Simulation summary

Formula & System & Theory & Remark & Relative weight of the specified vibration in the band [%] \\
\hline
p(2×2) asymmetric-dimer phase of bare Si(100) & band of the rock of CH3 bonded to N (mixed with the rock of CH3 bonded to C; the lower in wavenumber of 2 such; 7 modes per cell) at the reacting site after the step Hf(NEtMe)4 → Hf(NEtMe)3* + NEtMe*, 1.2 nm² cell & r²SCAN+rVV10 & the product may have lower forms & 52 \\
(101) surface of α-cristobalite SiO₂ with 4.9 Q³ silanols/nm² & band of the torsion of OH bonded to Si (one mode per cell) at the reacting site after the step O-H* + HfCp(NMe2)3 → O-Hf(C5H5)(NMe2)2* + HNMe2, 1.6 nm² cell & r²SCAN+rVV10 & the product may have lower forms & 70 \\